TiGeO3 (space group I4/m) by HSE06 -> calculated smallest direct gap 2.69 eV, calculated Eg (with SOC) 2.69 eV
Rh5IrS8 (rhodium iridium sulfide) (space group F-43m) by r2SCAN -> real permittivity ε′ at 633 nm 6.8, imaginary part of the dielectric function at 633 nm 19
Ca2PdGa intermetallic (space group R3m) by r²SCAN+rVV10 -> L* value 81, a* value 6, CIELAB b* 7, C*ab 9
CoTeO3 (space group Pnma) by r²SCAN+U -> electron effective mass m* 13.00 m0
Ca2IBr3 (space group P-3m1) by r²SCAN+rVV10 shifted to the HSE06 gap -> threshold energy for direct absorption of 1 per micrometer 5.58 eV, calculated energy difference ΔE (absorption onset minus band gap) 0.30 eV, threshold energy for direct absorption of 10 per micrometer 5.89 eV, coefficient of direct absorption for 589 nm light 0.00 per μm, theoretical maximum power conversion efficiency of a 0.5 μm thick solar cell from direct absorption 0.0 %
MgHf2In (space group P4/mmm) by r2SCAN -> imaginary dielectric function ε2 (interband only) at 3 eV 11, imaginary dielectric function ε2 (interband only) at 5 eV 9.1
BaMg4Ga intermetallic (space group Pmma) by r2SCAN -> volume-normalized absorption cross section of a small nanosphere in water (400–700 nm) 12 μm²/μm³, volume-normalized absorption cross section of a small nanosphere in water (700–1350 nm) 3.6 μm²/μm³
Ag3Pd3IrO8 (silver palladium iridium oxide) (space group C2/m) by r2SCAN -> magnetization M 0.0 μB/atom
Al6Am4PoO12 (space group I-43m) by r2SCAN -> bare plasma frequency ωpl 0.27 eV, root mean square (RMS) electron velocity on the Fermi surface 1.71 ×10⁵ m/s, transport spin polarisation -97 %
K2ZrTeO6 (space group Fm-3m) by r2SCAN -> bulk modulus B0 169 GPa
Ba2Pd3ZnSb4 (barium palladium zinc antimonide) (space group P-4m2) by r²SCAN+rVV10 -> hyperbolic window width 0.00 eV, interband ε2 averaged over 800–2500 nm 27
ZnSiAsP (space group I212121) by r2SCAN -> elastic tensor component C11 135 GPa, elastic tensor component C12 56.9 GPa, elastic tensor component C13 61.7 GPa, elastic tensor component C22 135 GPa, elastic tensor component C23 61.7 GPa, elastic tensor component C33 133 GPa